{"compound": "W2TiGeSi5", "space_group": "No. 107", "system": "+1% (001) biaxial strain", "method": "PBEsol", "atomic volume [Å³ per atom]": 14}